First-principles data

With r²SCAN+U, we obtain for Mn2TiO4 (space group Pnma) a max. atomic moment of 4.20 μB, a μ_0M_s of 0.00 T and an energy of the lowest non-ferromagnetic order relative to the ferromagnetic state of -31 meV per magnetic atom. Measurements on Mn2TiO4 (inverse spinel, Fd-3m) find a saturation moment per atom of 0.071 μB (0 K). Measurements on Mn2TiO4 (α, P4122) find an ordered moment of 4.8 μB (for Mn, Mn II and Mn III sites, neutron diffraction). Calculations on hexagonal Y₃Al (space group P6₃/mmc) with r2SCAN meta-GGA (remark: the magnetic order is undecided) yield a max. atomic moment of 0.28 μB, a μ_0M_s of 0.15 T, a magnitude of the spin polarisation P at the Fermi energy of 33 % and an energy of the lowest non-ferromagnetic order relative to the ferromagnetic state of 0.0 meV per magnetic atom. Calculations on CoCu3Al4 (space group P4/mmm) with r2SCAN meta-GGA (remark: the magnetic order is undecided) yield a max. atomic moment of 0.88 μB, a μ_0M_s of 0.00 T, a magnitude of the spin polarisation P at the Fermi energy of 0.00 % and an energy of the lowest non-ferromagnetic order relative to the ferromagnetic state of -7 meV per magnetic atom. With r2SCAN meta-GGA, we obtain for orthorhombic Gd₃Pt (space group Pnma) a max. atomic moment of 7.28 μB, a μ_0M_s of 2.39 T, a magnitude of the spin polarisation P at the Fermi energy of 15 % and an energy of the lowest non-ferromagnetic order relative to the ferromagnetic state of 7 meV per magnetic atom. Calculations on Fe3NiP2 (space group P-62m) with r2SCAN meta-GGA yield a max. atomic moment of 2.42 μB, a μ_0M_s of 0.00 T, a magnitude of the spin polarisation P at the Fermi energy of 0.00 % and an energy of the lowest non-ferromagnetic order relative to the ferromagnetic state of -22 meV per magnetic atom. Calculations on TiMnSn4 (space group P6222) with r2SCAN meta-GGA yield a max. atomic moment of 3.66 μB, a μ_0M_s of 0.27 T, a magnitude of the spin polarisation P at the Fermi energy of 12 % and an energy of the lowest non-ferromagnetic order relative to the ferromagnetic state of 46 meV per magnetic atom. With r2SCAN meta-GGA, we obtain for orthorhombic Lu₂Co₃B₆ (space group Cmmm) a max. atomic moment of 1.20 μB, a μ_0M_s of 0.00 T, a magnitude of the spin polarisation P at the Fermi energy of 0.00 % and an energy of the lowest non-ferromagnetic order relative to the ferromagnetic state of -49 meV per magnetic atom. With r²SCAN+U, we obtain for monoclinic Sr₂FePdO₆ (space group P2₁/c) a max. atomic moment of 3.76 μB, a μ_0M_s of 0.00 T, a magnitude of the spin polarisation P at the Fermi energy of 0.00 % and an energy of the lowest non-ferromagnetic order relative to the ferromagnetic state of -49 meV per magnetic atom.